{"formula": "amorphous In-Ga-Zn oxide (In:Ga:Zn = 1:2:1)", "case": "O atom (bonded to 1 Ga and 3 Zn; 3.68 Å from the defect) at interstitial H (charge +1; as a hydroxyl; nearest metals Ga at 2.3 Å, In at 2.6 Å, Ga at 2.8 Å, Ga at 2.8 Å and Ga at 2.9 Å)", "xc": "r2SCAN", "remark": "not checked against measurements; a learned potential made the glass; without the cell's charged background, about 0.2 eV higher per unit of positive charge; with the core hole its sign may differ", "ΔEB(O 1s, initial state) with respect to the pristine-film O average [eV]": 0.93, "initial-state ΔBE(O 1s) vs. the same atom without the defect [eV]": 0.61}
{"formula": "bare W(110)", "case": "B atom (in BCl2; bonded to 2 Cl, and to 3 W of the surface) of the adsorbed product of the step BCl3 → BCl2* + Cl*, coverage 0.88 per nm²", "xc": "r2SCAN on r2SCAN+rVV10 geometries", "remark": "the product may have lower forms", "net Bader charge of the boron atom in the ground state [e]": 0.43, "net Bader charge of the core-ionized boron atom, core-hole charge included [e]": -0.47, "core-hole-induced increase in the adsorbate's Bader electron count (overestimates CT)": 1.19}
{"formula": "3C-SiC", "sg": "F-43m", "case": "Na on C's site, charge +2, 1 unpaired electron, Na relaxed off the site", "xc": "HSE06 (partly with r2SCAN force constants) + T-matrix", "remark": "not checked against measurements; the defect's scattering is probably a little low; a charged defect's resonance can depend on the cell's size; leaves out scattering by the defect's spin or reorientation; from a small supercell, whose images affect the defect strongly; rough, as an atom is too loosely held to be harmonic", "lowest frequency of resonant phonon scattering, identified from phase shifts, sharp or broad [THz]": 1.4}
{"formula": "the gas-phase reaction Ga(Me-amd)3 + H2O → Ga(OH)(Me-amd)2 + HMe-amd", "case": "Me-amd: N,N'-dimethylacetamidinato", "xc": "ωB97M-V//PBE0-D3(BJ)", "remark": "not checked against measurements", "free energy change ΔG for the reaction at 298 K, 1 bar [kJ mol⁻¹]": -13, "free energy change ΔG for the reaction at 500 K, 1 bar [kJ mol⁻¹]": -26, "free energy change ΔG for the reaction at 700 K, 1 bar [kJ mol⁻¹]": -40}
{"formula": "amorphous InGaZnO4 (cooled at 3 K/ps)", "case": "O atom (bonded to 1 In, 1 Ga and 1 Zn; 2.54 Å from the defect) at an O vacancy with one H 2.2 Å away (charge -1; as H on metal; the missing O was bonded to 1 In, 1 Ga and 2 Zn; the metals nearest to the vacant site are Ga at 1.7 Å, Zn at 1.8 Å, Zn at 2.3 Å, In at 2.4 Å and Zn at 2.9 Å)", "xc": "r2SCAN", "remark": "such values missed their lab check; a learned potential made the glass; metals trap two of the electrons, and in HSE06 such forms are almost never as stable as charge +1", "C_Q(¹⁷O) [MHz]": 5.21, "asymmetry parameter η of the electric field gradient tensor": 0.75}
{"formula": "hydroxylated bixbyite In2O3(111), with 3.4 bridging OH per nm²", "case": "surface In atom (bonded to 5 O; 1.4 Å below the adsorbate-free surface's top heavy atom) beside reacted HCl (split into Cl (on In) and H (on O)), coverage 0.56 per nm²", "xc": "HSE06 ΔSCF on r2SCAN+rVV10 geometries", "remark": "its lab check passed, but had no case like this; its calibration, in a metal, may not carry over; other products may be lower", "binding energy Eb of the indium 3d5/2 level with respect to the vacuum level of the surface without adsorbates (calibrated to one measured line) [eV]": 448.61}
{"formula": "NiAl", "sg": "Pm-3m", "case": "Be on Al's site", "xc": "RPBE on r2SCAN geometries", "remark": "not checked against measurements", "solution energy of Be relative to bulk Be and bulk Al [eV]": 0.75}
{"formula": "amorphous indium gallium zinc oxide with an atomic ratio of In:Ga:Zn = 1:3:6", "case": "Zn atom (with a share of the trapped electrons; neighbours O at 1.90, 2.05 and 2.19 Å; nearest metal Zn at 2.41 Å; 4.21 Å from the defect) at interstitial H (charge -1; as a hydroxyl; nearest metals Zn at 2.6 Å, Zn at 2.6 Å, Zn at 2.6 Å, Ga at 2.6 Å and Zn at 2.8 Å)", "xc": "LAK ΔSCF on r2SCAN geometries", "remark": "not checked against measurements; a learned potential made the glass; it may ionize in a larger cell; metals trap two of the electrons, and in HSE06 such forms are almost never as stable as charge +1; includes a lasting rearrangement of the glass; without the cell's charged background, about 0.2 eV higher per unit of positive charge", "Zn 2p chemical shift in binding energy, referenced to the average of all Zn sites in the defect-free film [eV]": -0.34}
{"formula": "amorphous In-Ga-Zn oxide (In:Ga:Zn = 2:3:1)", "case": "O atom (neighbours Ga at 1.85 Å (which has 4 O), Ga at 1.88 Å (5 O), In at 2.14 Å (5 O)), defect-free, quenched sample 2, rearranged to a lower form, 1 eV broadening, energy scale calibrated to ZnO's measured peak", "xc": "r2SCAN with half a core hole", "remark": "not checked against measurements; a learned potential made the glass", "O K-edge absorption intensity at the top of peak 1 of 3 (as a cross section) [Mb]": 0.84, "X-ray absorption cross-section σ at the 2nd of 3 O K-edge peaks [Mb]": 1.09, "O K-edge NEXAFS cross section at the 3rd of 3 maxima [Mb]": 0.44}
{"formula": "gas-phase dissociation MoO2(NMe2)2⁺ → MoO2(NMe2) + NMe2⁺ (rearranged)", "xc": "ωB97M-V//ωB97X-D3(BJ)", "remark": "not checked against measurements", "fragmentation energy at 0 K [eV]": 1.05}
{"formula": "uncovered rutile TiO2(110)", "case": "reaction N2H4 → NHNH2* + H* (dissociative adsorption), 1.15 nm² surface cell", "xc": "transition-state theory on r2SCAN+rVV10", "remark": "this method missed its lab check on barriers; sensitive to the slab's thickness", "log10[k(100 °C)/s⁻¹], starting from the adsorbed state": 6.3, "log10[k(200 °C)/s⁻¹], starting from the adsorbed state": 7.6, "log10[k(300 °C)/s⁻¹], starting from the adsorbed state": 8.5, "log10[k(400 °C)/s⁻¹], starting from the adsorbed state": 9.1}
{"formula": "α-cristobalite SiO2(101) surface with 4.9 single silanol groups per nm²", "case": "N atom (in C8H24N4O3Ta; bonded to 2 C and Ta; accepting an H bond from O; N-C 1.43 to 1.47 Å, N-Ta 2.17 Å; one of 3 alike) of the adsorbed product of the step O-Ta(NMe2)4* + O3 → O-Ta(NMe2)3(NMeCH2-OOOH)* (earlier: Ta(NMe2)5 binds at O-H and loses NMe2 as HNMe2), adsorbed at an areal density of 0.61/nm²", "xc": "r2SCAN ΔSCF on r2SCAN+rVV10 geometries", "remark": "its lab check passed, but had no case like this; the product may have lower forms", "binding energy Eb of the nitrogen 1s level with respect to the vacuum level of the surface without adsorbates (calibrated to one measured line) [eV]": 403.44}